Calculated properties

* H-decorated S_Si near the (001) Si–SiO2 interface, 4.0 Å deep in Si, measured from interface 1: TASK (remark: one site in one model; shallow levels aren't counted) stable charge with the Fermi level at the VBM of Si 1 e, stable charge with the Fermi level at the CBM of Si 0.00 e